HSE06 run on monoclinic ZrO2 (P21/c), F on O's site next to Y on Zr's site, charge +1, spin 1/2, on the O site with 3 Zr at a mean 2.09 Å, about C1 symmetry, nucleus: O with 2 Zr at 2.16 to 2.18 Å and 1 Y at 2.40 Å, with the most spin finished: net p-electron spin within the atom's projector augmented-wave sphere = 0.643 electrons